Computed values

Compound & Symmetry & System & Functional & Remark & Result \\
\hline
IrAl & Pm$\bar{3}$m, #221 & free-standing (100) slab, 0.75 nm thick,, thickness 5 atomic layers, two Al-terminated surfaces, T = 300 K, I ∥ [010] & RPBE on rescaled r²SCAN geometries & not checked against measurements & ballistic conductance per unit width at E − E$_{F}$ = -0.2 eV 5.04 G₀/nm; ballistic conductance per unit width at E − E$_{F}$ = -0.1 eV 4.82 G₀/nm; ballistic conductance per unit width at E − E$_{F}$ = +0.1 eV 5.42 G₀/nm; ballistic conductance per unit width at E − E$_{F}$ = +0.2 eV 7.15 G₀/nm \\
CoAl & Pm-3m & free-standing 0.41 nm thick (111) film, 5 atomic layers, both faces Al-terminated, 300 K, current along [1-21] & RPBE on rescaled PBEsol geometries & not checked against measurements & Sharvin conductance per unit width 5.00 G₀/nm; ballistic conductance per unit cross-sectional area 0.934 ×10¹⁵ S/m²; area-normalized ballistic conductance relative to bulk 2.18; conductivity relative to bulk at the same constant relaxation time 1.20 \\
NiAl & Pm-3m & free-standing 0.4 nm thick (110) film, 2 atomic layers, 300 K, current along [001] & RPBE on rescaled r²SCAN geometries & not checked against measurements & ballistic conductance per unit width at E − E$_{F}$ = -0.2 eV 6.97 G₀/nm; ballistic conductance per unit width at E − E$_{F}$ = -0.1 eV 7.52 G₀/nm; ballistic conductance per unit width at E − E$_{F}$ = +0.1 eV 6.08 G₀/nm; ballistic conductance per unit width at E − E$_{F}$ = +0.2 eV 5.97 G₀/nm \\
cobalt monosilicide & P2$_{1}$3, #198 & free-standing (100) slab, 0.66 nm thick,, 12 atomic layers, Co/Si termination on both surfaces, each cut 0.87 Å above the next Co/Si layer, ordered O adlayer on the top surface at 5.2 atoms/nm², T = 300 K, transport along the higher-conductance in-plane <100> direction & PBEsol on rescaled r²SCAN geometries & not checked against measurements & ballistic conductance per unit width at E − E$_{F}$ = -0.2 eV 1.96 G₀/nm; ballistic conductance per unit width at E − E$_{F}$ = -0.1 eV 1.70 G₀/nm; ballistic conductance per unit width at E − E$_{F}$ = +0.1 eV 2.58 G₀/nm; ballistic conductance per unit width at E − E$_{F}$ = +0.2 eV 3.37 G₀/nm \\
PtAl & P2$_{1}$3, #198 & free-standing (110) slab, 0.69 nm thick,, atomic layers: 12, termination: Al on Al/Pt (both surfaces), as-cut outer layer spacing: 0.65 Å, temperature: 300 K, current direction: [001] & r²SCAN & not checked against measurements & Sharvin conductance per unit width 5.10 G₀/nm; ballistic conductance per unit cross-sectional area 0.573 ×10¹⁵ S/m²; area-normalized ballistic conductance relative to bulk 2.84; conductivity relative to bulk at the same constant relaxation time 2.05 \\
molybdenum & Im$\bar{3}$m, #229 & free-standing (111) slab, 1.18 nm thick,, thickness 13 ML, temperature 300 K, current direction [10$\bar{1}$] & PBEsol + non-self-consistent spin-orbit coupling on rescaled r²SCAN geometries & not checked against measurements & ballistic conductance per unit width at E − E$_{F}$ = -0.2 eV 10.0 G₀/nm; ballistic conductance per unit width at E − E$_{F}$ = -0.1 eV 9.24 G₀/nm; ballistic conductance per unit width at E − E$_{F}$ = +0.1 eV 6.62 G₀/nm; ballistic conductance per unit width at E − E$_{F}$ = +0.2 eV 8.10 G₀/nm \\
MoSi2 & I4/mmm & free-standing 1.13 nm thick (110) film, 5 atomic layers, with 5.6 F atoms/nm² adsorbed in an ordered layer on the top face, 300 K, current along [1-10] & r²SCAN & not checked against measurements & Sharvin conductance per unit width 3.51 G₀/nm; ballistic conductance per unit cross-sectional area 0.240 ×10¹⁵ S/m²; area-normalized ballistic conductance relative to bulk 2.13; conductivity relative to bulk at the same constant relaxation time 1.50; ballistic conductance normalised by that of the bare film for the same transport direction 0.628 \\
Al3Ti & I4/mmm & free-standing 0.44 nm thick (101) film, D022 structure, 5 atomic layers, both faces Al-terminated and cut 0.87 Å above the next Al layer, 300 K, current along [1-1-1] & RPBE on rescaled r²SCAN geometries & not checked against measurements; functionals differ widely on its moments & ballistic conductance per unit width at E − E$_{F}$ = -0.2 eV 2.94 G₀/nm; ballistic conductance per unit width at E − E$_{F}$ = -0.1 eV 2.67 G₀/nm; ballistic conductance per unit width at E − E$_{F}$ = +0.1 eV 3.65 G₀/nm; ballistic conductance per unit width at E − E$_{F}$ = +0.2 eV 4.39 G₀/nm \\
ruthenium aluminide & Pm$\bar{3}$m, #221 & free-standing (100) slab, 0.75 nm thick,, 5 atomic planes, Al termination on each side, ordered Cl adsorption on the top surface at 5.6 atoms nm⁻², [011] transport at 300 K & RPBE on rescaled r²SCAN geometries & not checked against measurements & Sharvin conductance per unit width 5.90 G₀/nm; ballistic conductance per unit cross-sectional area 0.605 ×10¹⁵ S/m²; area-normalized ballistic conductance relative to bulk 0.456; conductivity relative to bulk at the same constant relaxation time 0.436; ballistic conductance normalised by that of the bare film for the same transport direction 1.31 \\
aluminum & Fm$\bar{3}$m, #225 & free-standing (111) slab, 2.3 nm thick,, thickness 10 ML, temperature 300 K, current direction [1$\bar{2}$1] & RPBE on rescaled r²SCAN geometries & not checked against measurements & ballistic conductance per unit width at E − E$_{F}$ = -0.2 eV 35.7 G₀/nm; ballistic conductance per unit width at E − E$_{F}$ = -0.1 eV 35.7 G₀/nm; ballistic conductance per unit width at E − E$_{F}$ = +0.1 eV 35.4 G₀/nm; ballistic conductance per unit width at E − E$_{F}$ = +0.2 eV 38.2 G₀/nm \\
copper & Fm$\bar{3}$m, #225 & free-standing (100) slab, 5.01 nm thick,, thickness 28 ML, temperature 300 K, current direction [001] & r²SCAN & not checked against measurements & ballistic conductance per unit width at E − E$_{F}$ = -0.2 eV 67.7 G₀/nm; ballistic conductance per unit width at E − E$_{F}$ = -0.1 eV 68.9 G₀/nm; ballistic conductance per unit width at E − E$_{F}$ = +0.1 eV 70.9 G₀/nm; ballistic conductance per unit width at E − E$_{F}$ = +0.2 eV 71.1 G₀/nm \\
ruthenium & P6$_{3}$/mmc, #194 & free-standing (0001) slab, 0.43 nm thick,, thickness 2 ML, temperature 300 K, current direction [1$\bar{1}$00] & PBEsol on rescaled r²SCAN geometries & not checked against measurements & ballistic conductance per unit width at E − E$_{F}$ = -0.2 eV 9.77 G₀/nm; ballistic conductance per unit width at E − E$_{F}$ = -0.1 eV 9.59 G₀/nm; ballistic conductance per unit width at E − E$_{F}$ = +0.1 eV 9.35 G₀/nm; ballistic conductance per unit width at E − E$_{F}$ = +0.2 eV 12.0 G₀/nm \\
TaN & P-6m2 & free-standing 0.44 nm thick (11-20) film, 3 atomic layers, 300 K, current along [1-100] & PBEsol on rescaled r²SCAN geometries & not checked against measurements & Sharvin conductance per unit width 3.99 G₀/nm; ballistic conductance per unit cross-sectional area 0.706 ×10¹⁵ S/m²; area-normalized ballistic conductance relative to bulk 15.2; conductivity relative to bulk at the same constant relaxation time 15.1; G↑/(G↑ + G↓) in the ballistic limit (↑ = majority spin) 45 % \\
WC & P-6m2 & free-standing 0.73 nm thick (11-20) film, 5 atomic layers, 300 K, current along [1-100] & RPBE on rescaled r²SCAN geometries & not checked against measurements; functionals differ widely on its moments & ballistic conductance per unit width at E − E$_{F}$ = -0.2 eV 3.13 G₀/nm; ballistic conductance per unit width at E − E$_{F}$ = -0.1 eV 2.63 G₀/nm; ballistic conductance per unit width at E − E$_{F}$ = +0.1 eV 3.54 G₀/nm; ballistic conductance per unit width at E − E$_{F}$ = +0.2 eV 4.04 G₀/nm \\
cobalt & Fm$\bar{3}$m, #225 & free-standing (111) slab, 0.2 nm thick,, 1 ML, T = 300 K, I ∥ [10$\bar{1}$] & RPBE on rescaled PBEsol geometries & not checked against measurements & ballistic conductance per unit width at E − E$_{F}$ = -0.2 eV 7.29 G₀/nm; ballistic conductance per unit width at E − E$_{F}$ = -0.1 eV 7.51 G₀/nm; ballistic conductance per unit width at E − E$_{F}$ = +0.1 eV 8.25 G₀/nm; ballistic conductance per unit width at E − E$_{F}$ = +0.2 eV 8.25 G₀/nm \\
molybdenum phosphide & P$\bar{6}$m2, #187 & free-standing (0001) slab, 2.39 nm thick,, thickness 15 atomic layers, two Mo-terminated surfaces, T = 300 K, I ∥ [11$\bar{2}$0] & PBEsol + non-self-consistent spin-orbit coupling on rescaled r²SCAN geometries & not checked against measurements & ballistic conductance per unit width at E − E$_{F}$ = -0.2 eV 19.1 G₀/nm; ballistic conductance per unit width at E − E$_{F}$ = -0.1 eV 19.1 G₀/nm; ballistic conductance per unit width at E − E$_{F}$ = +0.1 eV 18.0 G₀/nm; ballistic conductance per unit width at E − E$_{F}$ = +0.2 eV 17.1 G₀/nm \\